DFT results

formula & system & functional & remark & isotropic ⁷⁵As hyperfine coupling a [MHz] & axial ⁷⁵As hyperfine coupling b (A∥ = a + 2b) [MHz] \\
\hline
GaAs (gallium arsenide) & Fe$_\text{i}$, charge +1, spin 3/2, about C3v symmetry, nucleus: As with 4 Ga at 2.47 to 2.53 Å and 1 Fe at 2.78 Å, 2.78 Å from the atom with the most spin, mean of 3 alike & HSE06 & the isotropic part lacks core polarization; in a test radical the isotropic part was over 25% off the all-electron value & 29.1 & 1.74 \\